{"formula": "hafnium niobium carbide (HfNbC2)", "sg": "R-3m", "case": "(10-10) facet, 4.6 Å thick film", "xc": "GGA-PBE", "remark": "doubtful: it includes the strain energy of another functional's geometry", "E_surf [J/m^2]": 3.82}
{"formula": "intermetallic Ta2NbRu3", "sg": "P4/mmm", "case": "(110) facet, 4.3 Å thick film", "xc": "PET-OMat-S (machine-learned potential)", "E_surf [J/m^2]": 2.25}
{"formula": "AcH2", "sg": "Fm-3m", "case": "(111) surface, 6.7 Å film", "xc": "MACE-MPA-0 (machine-learned potential)", "E_surf [J/m^2]": 0.55}
{"formula": "intermetallic TaNbRu2", "sg": "P4/mmm", "case": "(110) facet, 8.6 Å thick film", "xc": "PET-MAD-S 1.6 (machine-learned potential)", "E_surf [J/m^2]": 2.63}
{"formula": "intermetallic AgCuIn4", "sg": "I422", "case": "(100) facet, 13.5 Å thick film", "xc": "PET-MAD-S 1.6 (machine-learned potential)", "E_surf [J/m^2]": 0.59}
{"formula": "zirconium titanium nitride (ZrTi2N3)", "sg": "I4/mmm", "case": "(110) facet, 8.7 Å thick film", "xc": "GGA-PBEsol", "E_surf [J/m^2]": 1.45}
{"formula": "ilmenite-type MgSnO3", "case": "(11-20) facet, 10.7 Å thick film", "xc": "GGA-PBE", "E_surf [J/m^2]": 1.42}
{"formula": "NaNbO3", "sg": "R3c", "case": "(11-20) surface, 8.1 Å film", "xc": "MACE-MPA-0 (machine-learned potential)", "E_surf [J/m^2]": 0.83}
{"formula": "zirconium oxide (ZrO2)", "sg": "P42/nmc", "case": "(100) facet, 3.6 Å thick film", "experimental value": "ZrO2 (tetragonal, P42/nmc): mean surface energy = 0.9 J/m² (nanostructure, surface enthalpy, nanocrystalline samples, area from XRD crystallite size, oxide melt solution calorimetry)", "xc": "DFT-LDA", "remark": "doubtful: it includes the strain energy of another functional's geometry", "E_surf [J/m^2]": 1.15}
{"formula": "Zr2GaBi", "sg": "Amm2", "case": "(010) surface, 7.8 Å film", "xc": "GGA-PBE", "remark": "doubtful: it includes the strain energy of another functional's geometry", "E_surf [J/m^2]": 1.37}
{"formula": "yttrium scandium indium nitride (YScInN3)", "sg": "Imm2", "case": "(010) facet, 4.7 Å thick film", "xc": "GGA-PBE", "E_surf [J/m^2]": 0.83}
{"formula": "TaRu2Al", "sg": "P4/mmm", "case": "(110) surface, 8.7 Å film", "xc": "r²SCAN", "remark": "doubtful: it includes the strain energy of another functional's geometry", "E_surf [J/m^2]": 2.56}
{"formula": "indium gallium aluminum antimonide (In2GaAlSb4)", "sg": "P3m1", "case": "(11-20) facet, 11.2 Å thick film", "xc": "MACE-MPA-0 (machine-learned potential)", "E_surf [J/m^2]": 0.38}
{"formula": "hexagonal YPdAl", "sg": "P-62m", "case": "(10-10) facet, 18.6 Å thick film", "xc": "GGA-PBE", "E_surf [J/m^2]": 1.37}
{"formula": "Ga1 N2 O1 P1", "sg": "Cm", "case": "(010) facet, 17.6 Å thick film", "xc": "DFT-LDA", "remark": "doubtful: it includes the strain energy of another functional's geometry", "E_surf [J/m^2]": 2.33}
{"formula": "As1 Ni1 Se1", "sg": "P213", "case": "(001) facet, 8.8 Å thick film", "xc": "r²SCAN", "remark": "doubtful: it includes the strain energy of another functional's geometry", "E_surf [J/m^2]": 0.53}
{"formula": "AlCu", "sg": "R-3m", "case": "(10-11) surface, 7.2 Å film", "xc": "rev-vdW-DF2", "remark": "doubtful: it includes the strain energy of another functional's geometry", "E_surf [J/m^2]": 1.10}
{"formula": "Y3C2Br", "sg": "P-3m1", "case": "(11-20) surface, 5.4 Å film", "xc": "DFT-LDA", "E_surf [J/m^2]": 1.84}
{"formula": "rock-salt ZrN", "sg": "Fm-3m", "case": "(001) facet, 4.6 Å thick film", "xc": "WC", "remark": "doubtful: it includes the strain energy of another functional's geometry", "E_surf [J/m^2]": 1.67}
{"formula": "intermetallic MgIn", "sg": "P4/mmm", "case": "(110) facet, 9.3 Å thick film", "xc": "PW91", "remark": "doubtful: it includes the strain energy of another functional's geometry", "E_surf [J/m^2]": 0.52}
{"formula": "C1 Cs1 N1 S1", "sg": "Pnma", "case": "(100) facet, 4.1 Å thick film", "xc": "PET-OMAD-S+D3(BJ) (machine-learned potential)", "E_surf [J/m^2]": 0.20}
{"formula": "cadmium tin arsenide (CdSnAs2)", "sg": "R-3m", "case": "(11-20) facet, 7.9 Å thick film", "xc": "rSCAN", "remark": "doubtful: it includes the strain energy of another functional's geometry", "E_surf [J/m^2]": 0.50}
{"formula": "barium calcium zirconium oxide (BaCaZr2O6)", "sg": "Imm2", "case": "(100) facet, 8.8 Å thick film", "xc": "GGA-PBEsol", "E_surf [J/m^2]": 1.20}
{"formula": "nickel copper oxide (NiCuO4)", "sg": "Imma", "case": "(110) facet, 7.9 Å thick film", "xc": "GGA-PBE", "remark": "doubtful: it includes the strain energy of another functional's geometry", "E_surf [J/m^2]": 0.67}